{"formula": "Ba2RuTaO6", "sg": "Fm-3m", "xc": "DFT (PBEsol)", "DOS near EF (about ±0.2 eV) [states/eV per atom]": 0.364, "spin polarization around the Fermi energy [%]": -70.47, "Hill-averaged shear modulus GH [GPa]": 96.11, "Young's modulus E in the Hill approximation [GPa]": 246.3, "elastic stiffness coefficient c11 [GPa]": 353.5, "elastic stiffness coefficient c12 [GPa]": 104.9}
{"formula": "Co3Ge", "sg": "Pm-3m", "xc": "DFT (PBEsol)", "DOS near EF (about ±0.2 eV) [states/eV per atom]": 1.682, "avg. Fermi velocity vF [10⁵ m/s]": 1.445, "spin polarization around the Fermi energy [%]": -53.44, "maximum spin magnetic moment on a single atom [μ_B]": 0.920}
{"formula": "SrVO2", "sg": "R-3m", "xc": "DFT (PBEsol)", "remark": "not the ground state", "DOS near EF (about ±0.2 eV) [states/eV per atom]": 0.948, "avg. Fermi velocity vF [10⁵ m/s]": 0.969, "spin polarization around the Fermi energy [%]": 82.01, "maximum spin magnetic moment on a single atom [μ_B]": 2.049}
{"formula": "NaCO3", "sg": "R-3c", "xc": "TM", "remark": "doubtful: the average over energy may be far from the value at the Fermi level itself, and can even change the other way", "DOS near EF (about ±0.2 eV) [states/eV per atom]": 0.795}
{"formula": "Ta5Pt", "sg": "C2/m", "xc": "optB88-vdW", "DOS near EF (about ±0.2 eV) [states/eV per atom]": 0.671}
{"formula": "RhPt3", "sg": "Pm-3m", "xc": "AM05", "DOS near EF (about ±0.2 eV) [states/eV per atom]": 1.749, "avg. Fermi velocity vF [10⁵ m/s]": 3.590}
{"formula": "WPdNi2Ge2", "sg": "P4mm", "xc": "HSE06 hybrid DFT", "DOS near EF (about ±0.2 eV) [states/eV per atom]": 0.438, "Hill-averaged shear modulus GH [GPa]": 65.08, "Young's modulus E in the Hill approximation [GPa]": 176.6, "elastic stiffness coefficient c11 [GPa]": 250.8, "elastic stiffness coefficient c12 [GPa]": 184.8, "elastic stiffness coefficient c13 [GPa]": 167.2}
{"formula": "SrScIr4", "sg": "F-43m", "case": "on the lattice of SrYIr4", "xc": "PBEsol+U", "DOS near EF (about ±0.2 eV) [states/eV per atom]": 0.934}
{"formula": "ordered Sn0.25Si0.25Ge0.5", "sg": "Fmm2", "case": "ε_biax = +4.5% in the (010) plane", "xc": "r2SCAN meta-GGA", "DOS near EF (about ±0.2 eV) [states/eV per atom]": 0.076, "E_strain [meV per atom]": 34.30, "avg. in-plane stress (+ = tension) [GPa]": 4.424}
{"formula": "PtZnIn2", "sg": "P63/mmc", "xc": "HSE06 hybrid DFT", "DOS near EF (about ±0.2 eV) [states/eV per atom]": 0.421}
{"formula": "MoGeAs", "sg": "P4/nmm", "case": "constrained to the NbGeAs lattice", "xc": "r2SCAN meta-GGA", "DOS near EF (about ±0.2 eV) [states/eV per atom]": 0.715, "Drude ħω_p (rms average over x, y and z) [eV]": 3.604, "intraband plasma energy for polarisation parallel to the basal plane [eV]": 3.891, "ħω_p,c [eV]": 2.945, "ρ × λ (directional average) [10⁻¹⁶ Ω m²]": 13.43, "basal-plane ρλ [10⁻¹⁶ Ω m²]": 11.94}
{"formula": "TiTaGaC", "sg": "P-3m1", "case": "ε_biax = -3% in the (0001) plane", "xc": "HISS", "DOS near EF (about ±0.2 eV) [states/eV per atom]": 0.186, "E_strain [meV per atom]": 36.66, "avg. in-plane stress (+ = tension) [GPa]": -15.14}
{"formula": "Pb2Si", "sg": "P3m1", "xc": "HSE06 hybrid DFT", "DOS near EF (about ±0.2 eV) [states/eV per atom]": 0.147}
{"formula": "La2Fe2Al2C", "sg": "C2/m", "case": "ε_biax = +1.6% in the (001) plane", "xc": "HSE12s", "DOS near EF (about ±0.2 eV) [states/eV per atom]": 0.295, "E_strain [meV per atom]": 4.963, "avg. in-plane stress (+ = tension) [GPa]": 2.522}
{"formula": "Ti6Si2P", "sg": "P-62m", "xc": "r2SCAN meta-GGA", "DOS near EF (about ±0.2 eV) [states/eV per atom]": 0.369}
{"formula": "MoRu", "sg": "Pmma", "xc": "DFT (PBEsol)", "DOS near EF (about ±0.2 eV) [states/eV per atom]": 1.232, "Hill-averaged shear modulus GH [GPa]": 105.5, "Young's modulus E in the Hill approximation [GPa]": 283.8, "polycrystalline Poisson's ratio ν (Hill average)": 0.344, "longitudinal sound velocity vl (polycrystalline) [km s⁻¹]": 6.243, "isotropic aggregate VS [km s⁻¹]": 3.042}
{"formula": "RhAu", "sg": "I41/amd", "case": "on the lattice of RhPt", "xc": "HISS", "DOS near EF (about ±0.2 eV) [states/eV per atom]": 0.349, "spin polarization around the Fermi energy [%]": -45.84, "maximum spin magnetic moment on a single atom [μ_B]": 1.281}
{"formula": "La2InCd", "sg": "P4/mmm", "xc": "r2SCAN meta-GGA", "DOS near EF (about ±0.2 eV) [states/eV per atom]": 0.999, "avg. Fermi velocity vF [10⁵ m/s]": 2.576}
{"formula": "SrPtCuZn", "sg": "R3m", "case": "uniaxial ε_[1-100] = +2.4%, ε⊥ = 0", "xc": "DFT (PBEsol)", "DOS near EF (about ±0.2 eV) [states/eV per atom]": 0.399, "avg. Fermi velocity vF [10⁵ m/s]": 6.189, "E_strain [meV per atom]": 5.225, "applied uniaxial stress (σ > 0 for tension) [GPa]": 3.198}
{"formula": "TiTeSe4", "sg": "C2/m", "xc": "DFT (PBEsol)", "DOS near EF (about ±0.2 eV) [states/eV per atom]": 0.216}
{"formula": "CdSc4C2S", "sg": "P-6m2", "case": "constrained to the MgSc4C2S lattice", "xc": "vdW-DF-cx", "DOS near EF (about ±0.2 eV) [states/eV per atom]": 0.566}
{"formula": "ordered Sr0.5Ca0.5N2", "sg": "C2", "case": "uniaxial ε_[010] = +2%, ε⊥ = 0", "xc": "LAK", "DOS near EF (about ±0.2 eV) [states/eV per atom]": 0.446}
{"formula": "RuSi2", "sg": "P4/mmm", "xc": "DFT (PBEsol)", "DOS near EF (about ±0.2 eV) [states/eV per atom]": 0.277, "avg. Fermi velocity vF [10⁵ m/s]": 4.331}
{"formula": "FeB-type TiSi", "case": "ε_biax = +0.8% in the (100) plane", "xc": "SCAN", "DOS near EF (about ±0.2 eV) [states/eV per atom]": 0.278, "E_strain [meV per atom]": 1.688, "avg. in-plane stress (+ = tension) [GPa]": 2.641}
{"formula": "ordered Ba0.5Sr0.5NiRuGe2", "sg": "C222", "case": "constrained to the BaCaNi2Ru2Ge4 lattice", "xc": "HSE06 hybrid DFT", "DOS near EF (about ±0.2 eV) [states/eV per atom]": 0.267}
{"formula": "CaLa", "sg": "P-6m2", "xc": "r2SCAN meta-GGA", "DOS near EF (about ±0.2 eV) [states/eV per atom]": 1.526, "avg. Fermi velocity vF [10⁵ m/s]": 2.484, "Drude ħω_p (rms average over x, y and z) [eV]": 2.781, "intraband plasma energy for polarisation parallel to the basal plane [eV]": 2.308, "ħω_p,c [eV]": 3.541, "ρ × λ (directional average) [10⁻¹⁶ Ω m²]": 18.14}
{"formula": "MAX-phase Ti2AlN", "case": "(0001) plane strained biaxially by +1%, remaining dimensions unchanged", "xc": "DFT-LDA", "DOS near EF (about ±0.2 eV) [states/eV per atom]": 0.479}
{"formula": "TiAuNiAl", "sg": "F-43m", "xc": "r2SCAN+rVV10", "DOS near EF (about ±0.2 eV) [states/eV per atom]": 0.605, "avg. Fermi velocity vF [10⁵ m/s]": 4.024}
{"formula": "La2NiCuGe2", "sg": "P-6m2", "xc": "SOGGA", "DOS near EF (about ±0.2 eV) [states/eV per atom]": 0.681}
{"formula": "CdPtSn2O6", "sg": "Cmmm", "case": "P = 6 GPa", "xc": "DFT (PBEsol)", "DOS near EF (about ±0.2 eV) [states/eV per atom]": 0.068}
{"formula": "InGa3Sb3As", "sg": "Cm", "xc": "HSE06 hybrid DFT", "DOS near EF (about ±0.2 eV) [states/eV per atom]": 0.008}
{"formula": "MoCrB2", "sg": "Amm2", "xc": "HISS", "DOS near EF (about ±0.2 eV) [states/eV per atom]": 0.336, "avg. Fermi velocity vF [10⁵ m/s]": 6.182}